PET-OMat-S (machine-learned potential) gives HfN₆Ti₅ (P2/m, no. 10) (biaxially strained by -3.6% in the (001) plane) an energy relative to the unstrained cell of 40.58 meV/atom and a mean in-plane stress, positive in tension of -19.11 GPa.

PBE predicts that HfZrSe4 (I-4m2) (-1.5% uniaxial strain along [001]) has an energy relative to the unstrained cell of 0.603 meV/atom and a uniaxial stress, positive in tension of -0.457 GPa.

LDA predicts that zinc-blende ZnS (F-43m) (+0.5% biaxial strain in the (111) plane) has an energy relative to the unstrained cell of 0.509 meV/atom and a mean in-plane stress, positive in tension of 0.860 GPa.

Stillinger-Weber (force field) predicts that ordered Zn₀.₅Cd₀.₅Se₀.₅Te₀.₅ (P3m1, no. 156) (biaxially strained by +1% in the (112̄0) plane) has an energy relative to the unstrained cell of 1.695 meV/atom and a mean in-plane stress, positive in tension of 0.961 GPa.

PBE+D3(BJ) gives ordered Mg₀.₅Cd₀.₅Se₀.₇₅Te₀.₂₅ (Cm, no. 8) (biaxially strained by -1.2% in the (001) plane) an energy relative to the unstrained cell of 1.328 meV/atom and a mean in-plane stress, positive in tension of -0.612 GPa.

MACE-MPA-0 (machine-learned potential) gives wakefieldite (O₄VY) (+3% [110] uniaxial strain) an energy relative to the unstrained cell of 2.554 meV/atom and a uniaxial stress, positive in tension of 1.962 GPa.

LAK gives GeN₂Zn (P3m1, no. 156) (biaxially strained by +1.5% in the (0001) plane) an energy relative to the unstrained cell of 6.014 meV/atom and a mean in-plane stress, positive in tension of 5.404 GPa.

PET-OMat-S (machine-learned potential) predicts that CoIrNi (P3m1, no. 156) (strained +1.5% in shear between [0001] and [112̄0]) has an energy relative to the unstrained cell of 0.850 meV/atom and a shear stress of 1.470 GPa.

PET-OMat-S (machine-learned potential) gives EuTe (Fm-3m) (-2% uniaxial strain along [111]) an energy relative to the unstrained cell of 1.724 meV/atom and a uniaxial stress, positive in tension of -0.759 GPa.

PBE+D4 predicts that Ba₂H₃NO₆ (P6̄2m, no. 189) (+2% [0001] uniaxial strain) has an energy relative to the unstrained cell of 1.362 meV/atom and a uniaxial stress, positive in tension of 1.578 GPa.

Vashishta (force field) gives 21R-SiC (R3m) (+0.8% biaxial strain in the (0001) plane) an energy relative to the unstrained cell of 1.832 meV/atom and a mean in-plane stress, positive in tension of 3.499 GPa.

PBE+D3(BJ) gives S (P3121) (+0.8% biaxial strain in the (11-20) plane) an energy relative to the unstrained cell of 0.616 meV/atom and a mean in-plane stress, positive in tension of 0.557 GPa.

SevenNet-0 (machine-learned potential) predicts that Ni₃Sb₂Sn₂ (C2/m, no. 12) (strained +1.5% in shear between [010] and [100]) has an energy relative to the unstrained cell of 0.226 meV/atom and a shear stress of 0.256 GPa.

SevenNet-0 (machine-learned potential) predicts that ordered CoGe₀.₄Si₀.₆ (P4/mmm, no. 123) (+2.25% equibiaxial strain in (001), other strain components zero) has an energy relative to the unstrained cell of 13.15 meV/atom and a mean in-plane stress, positive in tension of 7.866 GPa.

PBE gives ordered Ta₀.₅Nb₀.₅N (Imm2, no. 44) (+3% [001] uniaxial strain) an energy relative to the unstrained cell of 15.21 meV/atom and a uniaxial stress, positive in tension of 15.22 GPa.

r2SCAN gives GeP₄Si₂ (P2₁/m, no. 11) (+4.5% [001] uniaxial strain) an energy relative to the unstrained cell of 9.818 meV/atom and a uniaxial stress, positive in tension of 3.287 GPa.

PET-OMat-S (machine-learned potential) predicts that Ge₂NbSi₆Ti₂Zr (C222, no. 21) (biaxially strained by +1.6% in the (010) plane) has an energy relative to the unstrained cell of 6.557 meV/atom and a mean in-plane stress, positive in tension of 4.087 GPa.

PBEsol predicts that ordered Zr₀.₅Ti₀.₅O₂ (Pmn2₁, no. 31) (strained +4.5% in shear between [100] and [010]) has an energy relative to the unstrained cell of 2.235 meV/atom and a shear stress of 0.854 GPa.

PBE gives NaSb₂Se₄Tl (C2/m, no. 12) (+2% [001] uniaxial strain, lateral dimensions fixed) an energy relative to the unstrained cell of 1.922 meV/atom and a uniaxial stress, positive in tension of 1.035 GPa.

MACE-MPA-0+D3(BJ) (machine-learned potential) gives GaN₃ScY (Imm2, no. 44) (biaxially strained by +1.5% in the (001) plane) an energy relative to the unstrained cell of 6.108 meV/atom and a mean in-plane stress, positive in tension of 5.429 GPa.

PET-OMat-S+D3(BJ) (machine-learned potential) gives ordered Ga₀.₇₅Al₀.₂₅P₀.₅As₀.₅ (Cm, no. 8) (+1.5% [001] uniaxial strain) an energy relative to the unstrained cell of 1.778 meV/atom and a uniaxial stress, positive in tension of 1.755 GPa.

PBE predicts that Ba₂Hf₃O₉Pb (P4/mmm, no. 123) (biaxially strained by -1.5% in the (110) plane) has an energy relative to the unstrained cell of 7.116 meV/atom and a mean in-plane stress, positive in tension of -5.099 GPa.

optB86b-vdW predicts that Al2PAs (P-4m2) (-1.2% biaxial strain in the (001) plane) has an energy relative to the unstrained cell of 2.477 meV/atom and a mean in-plane stress, positive in tension of -1.477 GPa.

LDA gives a 2D sheet of BrNZn₂ (in-plane strain: -1%, biaxial) an energy relative to the unstrained cell of 2.472 meV/atom and a mean in-plane stress, positive in tension of -1.596 N/m.